crystal; space group; case; theory; remark; result
Ba₁₀N₅ClBr₄; R-3m, #166; +1.5% [11-20] uniaxial strain; DFT (PBEsol); -; "E_strained − E_unstrained 0.856 meV/atom; uniaxial stress (tension positive) 0.658 GPa"
rhombohedral BiAlO₃; R3c, #161; -1% isotropic strain within the (0001) plane; DFT (PBEsol); -; "E_strained − E_unstrained 2.990 meV/atom; mean in-plane stress (negative in compression) -4.149 GPa"
SnSi₄Ge₅; I-4, #82; -1.6% [001] uniaxial strain; DFT (PBEsol); -; "E_strained − E_unstrained 1.769 meV/atom; uniaxial stress (tension positive) -1.515 GPa"
B3 BeSe; -; -1% [110] uniaxial strain; DFT (LDA); -; "E_strained − E_unstrained 0.813 meV/atom; uniaxial stress (tension positive) -1.482 GPa"
Ta₂Se₈I; I422, #97; -1.6% isotropic strain within the (001) plane; PET-OMat-S (machine-learned potential); -; "E_strained − E_unstrained 1.554 meV/atom; mean in-plane stress (negative in compression) -0.577 GPa"
ScInGaN₃; Cm, #8; -0.8% isotropic strain within the (100) plane; PET-OMAD-S (machine-learned potential); -; "E_strained − E_unstrained 1.272 meV/atom; mean in-plane stress (negative in compression) -1.907 GPa"
NbAs; I4₁md, #109; +3.6% [001] uniaxial strain; DFT (PBEsol); -; "E_strained − E_unstrained 10.47 meV/atom; uniaxial stress (tension positive) 5.464 GPa"
GeSi₂N₄; Imma, #74; -0.8% isotropic strain within the (001) plane; GFN1-xTB (tight binding); -; "E_strained − E_unstrained 1.683 meV/atom; mean in-plane stress (negative in compression) -3.608 GPa"
In2PbP2; Cmcm; +1.6% uniaxial strain along [100]; DFT (PBE); -; "E_strained − E_unstrained 2.175 meV/atom; uniaxial stress (tension positive) 1.592 GPa"
ZrGa2-type TiAl₂; -; +1.5% [001] uniaxial strain; MEAM (force field); -; "E_strained − E_unstrained 1.392 meV/atom; uniaxial stress (tension positive) 1.844 GPa"
Sc₂Cd₃SnO₈; Cm, #8; +3% uniaxial deformation along [001], cell otherwise fixed; DFT (r2SCAN); doubtful; E_strained − E_unstrained 6.820 meV/atom
spinel MgRh₂O₄; Fd-3m, #227; -3% [001] uniaxial strain; DFT (PBEsol); -; "E_strained − E_unstrained 3.095 meV/atom; uniaxial stress (tension positive) -2.675 GPa"
AuCuMn2Sb2; Cm; +1% uniaxial strain along [001]; MACE-MPA-0 (machine-learned potential); -; "E_strained − E_unstrained 0.323 meV/atom; uniaxial stress (tension positive) 0.497 GPa"
In₄GaP₅; Imm2, #44; -1.2% [001] uniaxial strain; MACE-MPA-0 (machine-learned potential); -; "E_strained − E_unstrained 0.603 meV/atom; uniaxial stress (tension positive) -0.630 GPa"
MnCoAs; P4/nmm, #129; -1% isotropic strain within the (001) plane; MACE-MPA-0 (machine-learned potential); -; "E_strained − E_unstrained 1.522 meV/atom; mean in-plane stress (negative in compression) -1.783 GPa"
CsBiF6; R-3; +1% biaxial strain in the (0001) plane, other dimensions held; DFT (PBE); -; "E_strained − E_unstrained -0.368 meV/atom; mean in-plane stress (negative in compression) 0.223 GPa"